Q: What does r2SCAN+rVV10 give for R-3m YOF(0001) covered by Pm-3m SrTiO3(100)?
A: The work of separation is 0.535 J/m², the minimum distance across the interface d_min is 2.09 Å and the interfacial dipole is 0.209 eV.

Q: What does r²SCAN give for Mg3ZnTe4 (P-43m, no. 215)?
A: The computed energy gap is 2.4 eV.